Simulation summary

compound & space group & system & functional & remark & conduction-band effective mass [mₑ] \\
\hline
ZnS$_2$C$_2$O$_6$F$_6$ & No. 148 & 2D sheet, layer count 2 & DFT (LDA) & - & 1.50 \\
Ga$_5$InPAs$_5$ & No. 1 & - & DFT-r2SCAN & - & 0.06 \\
2H-NiSrO$_3$ & - & - & DFT-r2SCAN & - & 1.37 \\
Bi$_3$SrBa$_3$LiO$_{12}$ & No. 166 & - & DFT-PBEsol & - & 0.27 \\
Sc$_2$In$_3$La$_3$O$_{12}$ & No. 146 & - & DFT-PBEsol & - & 0.44 \\
Ba3Sr2Nb4O15 & P3m1 & - & DFT-PBEsol & - & 0.86 \\
Zn$_2$CdMg$_2$S$_5$ & No. 119 & - & N12 & - & 0.23 \\
Cd$_3$Pb$_4$Te$_2$SSe$_4$ & No. 8 & - & DFT-r2SCAN & - & 0.28 \\
MoWTe$_4$ & No. 35 & 2D sheet, layer count 1 & rVV10 & - & 0.44 \\
Ti2Pt2InBi & I-42d & - & DFT-PBEsol & doubtful & 0.66 \\
Ga4AlAsSb4 & Cm & - & TM & - & 0.04 \\
wurtzite-derived MgGeN$_2$ & - & - & DFT-PBEsol & - & 0.24 \\